Relaxed structures from a DFT study of MoO2(HBr)(NH)Br adsorbed on Mo/N-terminated β-Mo2N(001)

They can include metastable forms and reference structures, such as a clean host or a free molecule. Learned potentials proposed many of the starting structures, and made any amorphous part.

A slab (Br2H2Mo73N37O2), relaxed in rev-vdW-DF2 with the first 72 atoms held:
116
Lattice="12.0037 0 0 -3.0009 9.0027 0 0 0 27.5" pbc="T T F"
Mo 1.511 1.5 6
Mo 7.512 1.5 6
Mo -1.49 4.501 6
Mo 4.511 4.501 6
Mo 1.51 7.502 6
Mo 7.512 7.502 6
N 0.01 0 6.094
N 6.012 0 6.094
N 3.011 3.001 6.094
N 9.013 3.001 6.094
N 0.01 6.002 6.094
N 6.012 6.002 6.094
Mo 4.511 1.5 6.189
Mo 10.513 1.5 6.189
Mo 1.511 4.501 6.189
Mo 7.512 4.501 6.189
Mo -1.49 7.502 6.189
Mo 4.511 7.502 6.189
Mo 3.011 0 7.997
Mo 9.013 0 7.997
Mo 0.01 3.001 7.997
Mo 6.012 3.001 7.997
Mo 3.011 6.002 7.997
Mo 9.013 6.002 7.997
N 1.511 1.5 8.091
N 7.512 1.5 8.091
N -1.49 4.501 8.091
N 4.511 4.501 8.091
N 1.51 7.502 8.091
N 7.512 7.502 8.091
Mo 0.01 0 8.185
Mo 6.012 0 8.185
Mo 3.011 3.001 8.185
Mo 9.013 3.001 8.185
Mo 0.01 6.002 8.185
Mo 6.012 6.002 8.185
Mo 4.511 1.5 9.993
Mo 10.513 1.5 9.993
Mo 1.511 4.501 9.993
Mo 7.512 4.501 9.993
Mo -1.49 7.502 9.993
Mo 4.511 7.502 9.993
N 3.011 0 10.088
N 9.013 0 10.088
N 0.01 3.001 10.088
N 6.012 3.001 10.088
N 3.011 6.002 10.088
N 9.013 6.002 10.088
Mo 1.511 1.5 10.182
Mo 7.512 1.5 10.182
Mo -1.49 4.501 10.182
Mo 4.511 4.501 10.182
Mo 1.51 7.502 10.182
Mo 7.512 7.502 10.182
Mo 0.01 0 11.99
Mo 6.012 0 11.99
Mo 3.011 3.001 11.99
Mo 9.013 3.001 11.99
Mo 0.01 6.002 11.99
Mo 6.012 6.002 11.99
N 4.511 1.5 12.084
N 10.513 1.5 12.084
N 1.511 4.501 12.084
N 7.512 4.501 12.084
N -1.49 7.502 12.084
N 4.511 7.502 12.084
Mo 3.011 0 12.178
Mo 9.013 0 12.178
Mo 0.01 3.001 12.178
Mo 6.012 3.001 12.178
Mo 3.011 6.002 12.178
Mo 9.013 6.002 12.178
N 0.018 0.003 14.045
N 2.994 3.009 14.042
N 9.033 2.998 14.039
N 0.007 5.998 14.044
N 6.016 5.999 14.041
N 6.011 0.006 14.052
Mo 7.503 1.503 14.083
Mo 4.518 4.515 14.107
Mo 1.523 7.506 14.083
Mo 7.51 7.488 14.106
Mo 1.508 1.505 14.159
Mo 10.552 1.529 14.248
Mo -1.48 4.499 14.162
Mo 4.518 1.51 14.255
Mo 1.479 4.476 14.251
Mo 7.499 4.497 14.256
Mo -1.495 7.494 14.255
Mo 4.514 7.504 14.263
Mo 0.059 0.006 16.039
Mo 0.002 2.987 15.966
Mo 3.017 2.962 16.032
Mo 6.008 2.992 15.95
Mo 9.011 3.05 16.028
Mo -0.032 5.989 16.042
Mo 3.018 6.017 16.038
Mo 9.021 6.004 15.964
Mo -0.004 8.991 15.956
Mo 5.989 8.972 16.071
N 7.517 1.565 16.201
N 4.51 4.454 16.204
Mo 5.936 6.051 16.226
N 1.457 7.507 16.171
N 7.589 7.484 16.216
Mo 3.07 8.941 16.235
N 1.511 1.51 16.352
N -1.482 4.487 16.356
Mo 4.639 7.637 18.038
O 5.978 8.939 18.047
O 5.835 6.088 18.133
N 3.08 8.835 18.193
Br 2.729 5.701 18.606
H 5.409 0.098 18.917
H 5.994 8.894 20.381
Br 5.067 7.923 20.912
